Formula & Symmetry & System & Method & Remark & Result \\
\hline
Pt5Al3 intermetallic & Pbam & biaxially strained by +2.4% in the (001) plane & PBEsol & - & electronic DOS in a window of about ±0.4 eV centered on the Fermi energy 0.268 states/eV per atom; E(ε) − E(0) 12.25 meV per atom; half-trace of the in-plane stress tensor (compression negative) 5.467 GPa \\
AgCu2Al & Imm2 & -2.4% uniaxial strain along [001], other dimensions held & PBEsol & - & electronic DOS in a window of about ±0.4 eV centered on the Fermi energy 0.288 states/eV per atom; uniaxial tensile stress (negative in compression) -4.386 GPa \\
cobalt platinum nickel silicide CoPt2Ni3Si6 & P4mm & - & optB88-vdW & - & electronic DOS in a window of about ±0.4 eV centered on the Fermi energy 0.317 states/eV per atom \\
ordered Mg0.5Cd0.5In2Te4 & F-43m & - & LDA & - & electronic DOS in a window of about ±0.4 eV centered on the Fermi energy 0.116 states/eV per atom \\
Nb5Ti3N8 & P2/m & -2% uniaxial strain along [010] & PBEsol & doubtful: the average over energy may be far from the value at the Fermi level itself, and can even change the other way & electronic DOS in a window of about ±0.4 eV centered on the Fermi energy 0.444 states/eV per atom \\
MnFePtPd intermetallic & Pmmm & - & PBE & doubtful: the average over energy may be far from the value at the Fermi level itself, and can even change the other way & electronic DOS in a window of about ±0.4 eV centered on the Fermi energy 0.796 states/eV per atom \\
ordered PtS1.4Se0.6 & P3m1 & 20% unlike-species pairs, P3m1 ordering & r2SCAN+rVV10 & - & electronic DOS in a window of about ±0.4 eV centered on the Fermi energy 0.121 states/eV per atom \\
Nb3MoS2Se6 & P3m1 & - & GFN1-xTB (tight binding) & doubtful: it relaxed to a cell whose proportions differ from the given one's by over 8% & electronic DOS in a window of about ±0.4 eV centered on the Fermi energy 0.791 states/eV per atom \\